Calculated properties

Crystal; Space group; System; Theory; Remark; Result
interstitial N at the coincidence interface of tetragonal WSi2(110) with N-terminated TiN(111); -; one impurity atom per 0.71 nm², near-coincidence match of 4:9 surface cells, in-plane rotation 0.2°, misfit accommodated by straining TiN 1.2% and 0.4%; r2SCAN; "this method missed its lab check; an idealized interface, with no sites tried inside the TiN; the fracture surfaces are metastable"; "Rice-Wang change in the work of separation per solute atom (negative if embrittling) (solute on the WSi2 fracture surface) -0.47 eV; change in the work of separation per area (solute on the WSi2 fracture surface) -0.11 J/m²"
substitutional N on the O site in amorphous In-Zn-O (In:Zn = 1:5); -; -; HISS; "a learned potential made the glass; not checked against measurements, and a related check on crystals missed; a single hole may be bound too weakly"; standard deviation over sites of the effective correlation energy U 0.37 eV
gas-phase reaction Zr(NMe2)4 + H2S → Zr(NMe2)3(SH) + HNMe2; -; -; ωB97M-V//PBE0-D3(BJ); not checked against measurements; "reaction enthalpy at 298 K -45.3 kJ/mol; Gibbs energy of reaction at 298 K and 1 bar -52 kJ/mol; Gibbs energy of reaction at 500 K and 1 bar -58 kJ/mol; Gibbs energy of reaction at 700 K and 1 bar -64 kJ/mol"
bare W(110) slab; -; "Cl atom (bonded to 3 W of the surface; one of 4 alike) of the adsorbed product of the step MoCl3* → MoCl2* + Cl* (earlier: MoCl5 dissociates at its bond to Cl, then the fragment gives Cl to the face), surface coverage 0.88 nm⁻²"; r2SCAN+rVV10; "one Cl had left the Mo atom beforehand, which the equation doesn't show; the product may have lower forms"; "shortest bond length Cl-W (to the surface) 2.52 Å; longest bond length Cl-W (to the surface) 2.60 Å; height above the adsorbate-free surface's top heavy atom 2.0 Å"
cubic GaP; F-43m, No. 216; Tl_Ga at the ISF on the (111) plane, defect charge of 0; r2SCAN (VASP); -; "Bader charge of Tl (on the site nearest the fault plane) 0.5 e; shortest Tl-P distance (on the site nearest the fault plane) 2.547 Å; displacement of Tl off its site (on the site nearest the fault plane) 0.02 Å; Bader charge of Tl (far from the fault) 0.5 e; shortest Tl-P distance (far from the fault) 2.540 Å; displacement of Tl off its site (far from the fault) 0.00 Å"
zinc blende AlP; -; molybdenum interstitial defect; r2SCAN; -; "distance from the Mo atom to its nearest neighbour, Al (charge +3) 2.60 Å; distance from the Mo atom to its nearest neighbour, Al (charge +2) 2.52 Å; distance from the Mo atom to its nearest neighbour, Al (charge +1) 2.49 Å; distance from the Mo atom to its nearest neighbour, Al (charge 0) 2.47 Å"
elementary step cyclo[CH(SiH)CHCHCHCH]* → C5H5* + SiH* on TiSi(210) (Si termination, cell axes b < c < a); -; -; harmonic transition-state theory on r2SCAN+rVV10//rev-vdW-DF2; the same calculation in rev-vdW-DF2 missed its lab check on barriers; "log10 of the forward rate constant in s⁻¹ (200 °C) 5.6; log10 of the forward rate constant in s⁻¹ (300 °C) 7.0; log10 of the forward rate constant in s⁻¹ (400 °C) 8.0; log10 of the backward rate constant in s⁻¹ (300 °C, per site at unit coverages) 5.0"
wurtzite GaN; P63mc, No. 186; nickel interstitial defect, charge state +2, 2 unpaired electrons, free-carrier scattering neglected, defect concentration 1 × 10²⁰ cm⁻³, directionally averaged; PBEsol (partly with r2SCAN force constants) + T-matrix and Boltzmann transport; "the same calculation in r2SCAN missed its lab check on dopants that give free carriers; the defect's scattering is probably a little low; leaves out scattering by the defect's spin or reorientation"; "reduction of the lattice thermal conductivity at 300 K 53 %; added thermal resistivity at 300 K 5.1 m K/kW"
gaseous MoCl3(OEt)⁻; -; quartet, anion of: trichloro(ethoxo)molybdenum; ωB97X-D3(BJ); -; "highest Hirshfeld spin population on one Cl atom 0.13; Hirshfeld spin population on the ethoxo ligand 0.12"
H-covered 4H-SiC(000-1) with bilayer steps, apart from the reacting sites; -; "reaction SiH2Cl2(g) → SiHCl2* + H* (dissociative adsorption; SiHCl2 goes to the Si atom and H to the C atom) at an atom of a step's edge and the lower terrace's nearest (bare Si and bare C), 2.62 nm² surface cell"; r2SCAN+rVV10; not checked against measurements; "adsorption energy before reaction (negative if bound) -0.41 eV; reaction energy (from the separated reactants to the product) -3.53 eV"
cubic In2O3; -; chlorine substitutional on oxygen, +1 charge state, excluding phonon scattering by free carriers; r2SCAN + T-matrix and Boltzmann transport; "this method missed its lab check on dopants that give free carriers; the defect's scattering is probably a little low"; "lattice thermal conductivity at 300 K (1e17 defects/cm³) 13.4 W/(m K); lattice thermal conductivity at 300 K (1e18 defects/cm³) 13.4 W/(m K); lattice thermal conductivity at 300 K (1e19 defects/cm³) 13.2 W/(m K); lattice thermal conductivity at 300 K (1e20 defects/cm³) 12.0 W/(m K); lattice thermal conductivity at 300 K (1e21 defects/cm³) 8.21 W/(m K)"
amorphous Si3N4 with surface densities of 4.3 NH2 and 4.3 NH per nm²; -; "reaction Ru(tmm)(CO)3 → Ru(tmm)(CO)2* + CO (Ru(tmm)(CO)3 = tricarbonyl(trimethylenemethane)ruthenium) at a full inhibitor layer of trichloro(propyl)silane (bound by Si(nPr)Cl3 + H* → SiC3H7Cl2* + HCl; 2.6 per nm²), less one molecule per cell,, A = 1.16 nm², P = 10 Pa"; transition-state theory on r2SCAN+rVV10; "not checked against measurements; an unconfirmed saddle; its edge-sharing tetrahedra may be unusually reactive; one patch of a glass that a learned potential made; the slab has a lower form; with estimated vibrations"; "Arrhenius activation energy of the reaction from the adsorbed state (250 °C) 2.06 eV; log10 of the prefactor of the reaction from the adsorbed state in s⁻¹ (250 °C) 13.5; log10 of the rate constant of the reaction from the adsorbed state in s⁻¹ (250 °C) -6.3; log10 of the reverse rate constant in s⁻¹ (250 °C) 10.6; log10 of the reaction probability per collision (250 °C) -20.0"
In-Ga-Zn oxide (amorphous, 1:4:1 metal atomic ratio); -; "O atom (bonded to 1 In and 3 Ga; 2.30 Å from the defect) at interstitial H (charge -1; as H on metal; nearest metals Ga at 1.6 Å, Ga at 1.7 Å, Ga at 2.9 Å, Ga at 3.1 Å and Ga at 3.2 Å)"; r2SCAN; "not checked against measurements; a learned potential made the glass; usually not the lowest form at this charge; without the cell's charged background, about 0.2 eV higher per unit of positive charge; with the core hole its sign may differ"; "initial-state O 1s binding-energy shift (relative to its element's mean in the defect-free film) -0.02 eV; initial-state O 1s binding-energy shift (relative to the same atom without the defect) -0.13 eV"
gas-phase bond cleavage in Ta(O)H2⁻ yielding TaH2 + O⁻; -; -; ωB97M-V//ωB97X-D3(BJ); "not checked against measurements; a ground state's spin is unsure; spin-contaminated"; dissociation energy at 0 K 8.23 eV
zinc segregated at the Mo(001)∥TiN(001) coincidence interface; -; substitutional on Mo (1.8 Å from the interface plane, one solute per 0.79 nm²), 8:9 commensurate cells, misorientation 45°, TiN strains -0.7% and -0.7%; r2SCAN; "not checked against measurements; an idealized interface, with no sites tried inside the TiN"; segregation energy from a substitutional site in bulk Mo (negative if bound) -1.81 eV
Cu on Ru(0001)-supported pseudomorphic bilayer Al (one adatom); -; -; transition-state theory on RPBE with r2SCAN+rVV10's prefactor; "not checked against measurements; the adatom is metastable, as it's lower once it enters or rearranges the surface; the added element's arrangement is assumed; only a scale, as the barrier is under 3 kT"; "rate per path of hopping in the easiest direction (25 °C) 1.1e+12 s⁻¹; rate per path of hopping in the easiest direction (100 °C) 1.4e+12 s⁻¹; rate per path of hopping in the easiest direction (250 °C) 1.6e+12 s⁻¹; rate per path of hopping in the easiest direction (400 °C) 1.8e+12 s⁻¹"